First-principles data

Formula & Case & Theory & Remark & Reactive adsorption energy from the gas (negative if exothermic) [eV] \\
\hline
AlMe2(OiPr) adsorbed on bare Si(100), with buckled dimers (p(2×2)) & coverage 0.85 per nm², reacted: split into AlC4H10O (on Si) and CH3 (on Si), 1 Al-C bond opened & RPBE-D3//r2SCAN+rVV10 & the same calculation in r2SCAN+rVV10 missed its lab check; counts from the monomer, though the vapour can be largely dimers; other products may be lower & -2.93 \\
CoCp(CO)2 adsorbed on Ir(111), with a quarter layer of O in fcc hollows (2×2) & coverage 0.98 per nm², reacted: split into CoC6H5O (on Ir) and CO (on Ir), 1 Co-C bond opened & vdW-DF2 & not checked against measurements; other products may be lower & -1.76 \\
BCl2 adsorbed on α-cristobalite SiO2(101) with 4.9 single silanols per nm² & coverage 0.61 per nm², reacted: split into BOHCl (with OH from the surface, unbound) and Cl (on Si), 1 B-Cl bond opened & HSE06-D3//r2SCAN+rVV10 & the same calculation in r2SCAN+rVV10 missed its lab check; other products may be lower & -0.97 \\
adsorption system of HI on hydroxylated HfO$_{2}$(-111) (monoclinic phase), 2.3 terminal and 2.3 bridging OH nm^-2 & coverage 0.76 per nm², reacted: split into I (on Hf) and H (on O), 1 I-H bond opened & rev-vdW-DF2//r2SCAN+rVV10 & not checked against measurements; other products may be lower & -1.43 \\
SiH(NMe2)3 adsorbed on bare AlN(10-10) & coverage 1.08 per nm², reacted: split into SiC4H13N2 (on Al and N) and C2H6N (on Al), 1 Si-N bond opened & HSE06-D3//r2SCAN+rVV10 & not checked against measurements; other products may be lower & -4.48 \\
PhSH adsorbed on bare β-Mo2N(001) & coverage 0.69 per nm², reacted: split into C6H5S (on Mo) and H (on Mo), 1 S-H bond opened & rev-vdW-DF2 & the same calculation in r2SCAN+rVV10 missed its lab check; the surface is metastable, as it has a lower form; other products may be lower & -4.16 \\
SiCl$_{4}$ on an initially clean (100) surface of TiN & coverage 0.86 per nm², reacted: split into SiCl3 (on Ti) and Cl (on Ti), 1 Si-Cl bond opened & vdW-DF2 & the same calculation in r2SCAN+rVV10 missed its lab check; other products may be lower & -2.52 \\
adsorbed CF on amorphous Al$_{2}$O$_{3}$ at an OH coverage of 7.2 groups per nm² & coverage 0.90 per nm², reacted: split into C (on O) and F (on Al), 1 C-F bond opened & ωB97M-V//r2SCAN+rVV10 & not checked against measurements; one small patch, and a learned potential made the glass; the surface is metastable, as it has a lower form; other products may be lower & -2.19 \\
AlEt3 adsorbed on bare Cu2O(111) & coverage 0.81 per nm², reacted: split into AlC4H10 (on Cu and O) and C2H5O (with O from the surface, unbound), 1 Al-C bond opened & ωB97M-V//r2SCAN+rVV10 & not checked against measurements; counts from the monomer, though the vapour can be largely dimers; the surface is metastable, as it has a lower form; other products may be lower & -4.39 \\
HF on an initially clean (100) surface of NiO & coverage 0.73 per nm², reacted: split into F (on Ni) and H (on O), 1 F-H bond opened & r2SCAN+rVV10 & not checked against measurements; no Hubbard U; other products may be lower & -0.74 \\
InMe3 adsorbed on bare rutile SnO2(110) & coverage 0.78 per nm², reacted: split into InC2H6 (on O) and CH3 (on O), 1 In-C bond opened & RPBE-D3//r2SCAN+rVV10 & not checked against measurements; electrons probably enter the slab's conduction band, so it's sensitive to the cell and method; depends on the slab's thickness & -3.10 \\
Hf(NEtMe)4 adsorbed on hydroxylated monoclinic ZrO2(-111), with 4.5 bridging OH per nm² & coverage 0.75 per nm², reacted: HfC12H33N4 (with H from the surface, on O and Zr) & RPBE-D3//r2SCAN+rVV10 & not checked against measurements; other products may be lower & -2.26 \\
SiBr$_{4}$ on an otherwise clean Mo(110) surface & coverage 0.89 per nm², reacted: split into SiBr (on Mo) and 3 × Br (on Mo), 3 Br-Si bonds opened & rev-vdW-DF2 & the same calculation in r2SCAN+rVV10 missed its lab check & -6.72 \\
ClF$_{3}$ on a clean germanium (100) surface, p(2×2) reconstruction with asymmetric (buckled) dimers & coverage 0.78 per nm², reacted: split into Cl (on Ge) and 3 × F (on Ge), 3 Cl-F bonds opened & HSE06-D3//r2SCAN+rVV10 & the same calculation in r2SCAN+rVV10 missed its lab check & -11.23 \\
HF adsorbed on β-Si3N4(0001) with 6.0 Cl and 6.0 NH per nm² & coverage 0.67 per nm², reacted: split into F (on Si) and HCl (with Cl from the surface, unbound), 1 F-H bond opened & HSE06-D3//r2SCAN+rVV10 & not checked against measurements; other products may be lower & -0.69 \\
BCl$_{3}$ on the clean wurtzite ZnO(10-10) surface & coverage 0.75 per nm², reacted: split into BCl2 (on O and Zn) and Cl (on Zn), 1 B-Cl bond opened & r2SCAN+rVV10 & not checked against measurements; other products may be lower & -2.99 \\
adsorbed SiH$_{2}$Cl$_{2}$ on amorphous InGaZnO$_{4}$ at an OH coverage of 6.9 groups per nm² & coverage 0.86 per nm², reacted: split into SiH2Cl (on O) and Cl (on Ga), 1 Si-Cl bond opened & RPBE-D3//r2SCAN+rVV10 & not checked against measurements; one small patch, and a learned potential made the glass; the surface is metastable, as it has a lower form; other products may be lower & -2.16 \\
enolic acetylacetone molecule adsorbed on a clean MgO(100) slab & coverage 0.71 per nm², reacted: split into C5H7O2 (on Mg) and H (on O), 1 O-H bond opened & r2SCAN+rVV10 & other products may be lower & -1.45 \\
SiCl$_{4}$ on an otherwise clean Re(0001) surface & coverage 0.95 per nm², reacted: split into SiCl3 (on Re) and Cl (on Re), 1 Si-Cl bond opened & rev-vdW-DF2 & the same calculation in r2SCAN+rVV10 missed its lab check; other products may be lower & -2.76 \\
B$_{2}$H$_{6}$ on an otherwise clean Ru(0001) surface & coverage 0.99 per nm², reacted: split into B2H5 (on Ru) and H (on Ru), 2 B-H bonds opened & vdW-DF2 & the same calculation in r2SCAN+rVV10 missed its lab check & -1.58 \\
Cl$_{2}$ adsorbed on hydroxylated hexagonal La$_{2}$O$_{3}$(0001) with 10.0 OH per nm² & coverage 0.83 per nm², reacted: split into 2 × Cl (on La), 1 Cl-Cl bond opened & HSE06-D3//r2SCAN+rVV10 & not checked against measurements; one of several forms of this termination; the surface is metastable, as it has a lower form; other products may be lower & -2.20 \\
XeF$_{2}$/Si$_{0.5}$Ge$_{0.5}$(100) with OH bonded to the dimer Si and H bonded to the dimer Ge, alternating from side to side along the row & coverage 0.82 per nm², reacted: split into Xe (unbound), F (on Ge) and F (on Si), 2 Xe-F bonds opened & HSE06-D3//r2SCAN+rVV10 & not checked against measurements; one random arrangement of the alloy; other products may be lower & -6.45 \\
(benzene)(1,3-cyclohexadiene)ruthenium adsorbed on W(110), with half a layer of O in threefold hollows (2×1) & coverage 0.88 per nm², reacted: split into RuC6H8 (on O and W) and C6H6 (unbound), 6 Ru-C bonds opened & rev-vdW-DF2 & not checked against measurements; other products may be lower & -2.21 \\
H$_{2}$O$_{2}$ on an otherwise clean Ti(0001) surface & coverage 0.84 per nm², reacted: split into 2 × OH (on Ti), 1 O-O bond opened & vdW-DF2 & the same calculation in r2SCAN+rVV10 missed its lab check & -8.78 \\
SiMe3Cl adsorbed on hydroxylated bixbyite Y2O3(111), with 3.1 bridging OH per nm² & coverage 0.52 per nm², reacted: split into SiC3H9 (on O) and Cl (on Y), 1 Si-Cl bond opened & RPBE-D3//r2SCAN+rVV10 & not checked against measurements; other products may be lower & -2.70 \\
CF2 adsorbed on bare Ta(110) & coverage 0.81 per nm², reacted: split into CF (on Ta) and F (on Ta), 1 C-F bond opened & rev-vdW-DF2 & the same calculation in r2SCAN+rVV10 missed its lab check; other products may be lower & -5.62 \\
AlCl3 adsorbed on hydroxylated β-Ga2O3(010), with 5.8 terminal OH and 5.8 bridging OH per nm² & coverage 0.73 per nm², reacted: split into AlCl2 (on O) and Cl (on Ga), 1 Al-Cl bond opened & RPBE-D3//r2SCAN+rVV10 & not checked against measurements; counts from the monomer, though the vapour can be largely dimers; other products may be lower & -2.56 \\
adsorption system of ZrCl$_{4}$ on hydroxylated In$_{2}$O$_{3}$(111) (bixbyite), 3.4 bridging OH nm^-2 & coverage 0.56 per nm², reacted: split into ZrCl3 (on In and O) and Cl (on In), 1 Zr-Cl bond opened & HSE06-D3//r2SCAN+rVV10 & not checked against measurements; other products may be lower & -3.73 \\
SiMe3(OEt) adsorbed on bare θ-TaN(0001), ending in Ta & coverage 1.12 per nm², reacted: split into SiC4H11O (on Ta), CH2 (on Ta) and H (on Ta), 1 Si-C and 1 C-H bonds opened & r2SCAN+rVV10 & this method missed its lab check; the surface is metastable, as it has a lower form; other products may be lower & -4.82 \\
HNMe2 adsorbed on hydroxylated anatase TiO2(001), with 4.7 terminal OH per nm² & coverage 0.78 per nm², reacted: C2H8N (with H from the surface, unbound) & r2SCAN+rVV10 & not checked against measurements; the real surface's reconstruction is left out; other products may be lower & -1.39 \\
TiCl4 adsorbed on bare Ni(111) & coverage 1.20 per nm², reacted: split into TiCl3 (on Ni) and Cl (on Ni), 1 Ti-Cl bond opened & vdW-DF2 & the same calculation in r2SCAN+rVV10 missed its lab check; other products may be lower & -1.11 \\
Me2NSiH3 on a clean Pd(111) surface & coverage 0.95 per nm², reacted: split into SiC2H7N (on Pd) and 2 × H (on Pd), 2 Si-H bonds opened & vdW-DF2 & the same calculation in r2SCAN+rVV10 missed its lab check & -2.00 \\